Calculated properties

According to DFT-HSE06, an O dangling bond (backed by one Si) with added F near the interface of SiO2 on Si(001) (4.0 Å into the amorphous SiO2 from interface 1) (remark: one site in one model; the site was built around H, so may be tight; a lower structure may be missing; the passivant doesn't stay bonded at the defect; the defect moves or rebonds away from this site; not checked against measurements) has an EB for F relative to F_i 4.3 Å into a-SiO2 (EF at Si VBM, EB > 0 bound) of -0.51 eV, a F dissociation energy to an interstitial site 4.3 Å into a-SiO2, EF at the silicon midgap (positive if bound) of -1.05 eV and a binding energy of F relative to an interstitial F 4.3 Å into the amorphous SiO2, EF at the conduction-band minimum of Si (positive = bound) of -1.05 eV.